Y$_3$Co$_4$Ge$_4$ [Immm] by DFT (r2SCAN) => g(E$_F$) 0.28 per eV per atom
C$_{26}$H$_{34}$N$_2$O$_4$S$_4$ [P$\bar{1}$] by r2SCAN+rVV10 => energy offset between the first and second valence bands 0.40 eV